Compound, Symmetry, System, Functional, Remark, Result, lab value
ordered MgSiAs0.5P1.5, C2, -, HSE, -, theoretical direct band gap 1.93 eV; theoretical band-gap energy (incl. SOC) 1.92 eV, -
B2 MnZn, -, -, r²SCAN, -, compression modulus 94 GPa, -
ScIn3S6, R3, -, r²SCAN, -, compression modulus 84 GPa, -
NaMn2O4, Pnma, -, r²SCAN+U, -, cell volume per atom 10.1 Å^3/atom, -
Dy2Sn2O7, Fd-3m, -, G0W0 from r²SCAN, 4f levels left out, lowest direct QP gap from one-shot GW starting from r2SCAN 5.22 eV; r2SCAN-based G0W0 direct–fundamental gap difference 0.00 eV, -
Mn2Sn3O8, P6_3mc, -, r²SCAN+U, -, shear elastic modulus 49 GPa; E 130 GPa, -
B18H16S2, P2_1/c, -, HSE, -, theoretical direct band gap 5.24 eV, -
AgBi2F12 (001) surface, P-1, -, r²SCAN+rVV10, -, specific surface energy 0.16 J/m², -
TmFe4B, P6/mmm, -, GGA-PBEsol, -, PBEsol bandgap without the f bands for the valence state in the Hubbard-I approximation 0.0 eV, -
V6O11, P-1, -, HSE, -, formation energy from the elements -2.64 eV/atom, formation enthalpy -4096.8 kJ/mol (298 K)
K2GeOS2, P-1, -, r²SCAN, -, cell volume per atom 25.7 Å^3/atom, -
GdNi2B2, I4/mmm, "double counting: fixed, bands: r2scan, kelvin: 600", "r²SCAN+DMFT at 600 K with a fixed double counting, paramagnetic", -, paramagnetic DMFT band gap 0.0 eV; mass enhancement m*/m from DFT+DMFT 1.12; maximum persistent local magnetic moment along one axis in the paramagnetic state (DMFT) 0.07 μ_B; maximum DMFT instantaneous local moment √⟨m_z²⟩ 1.06 μ_B, -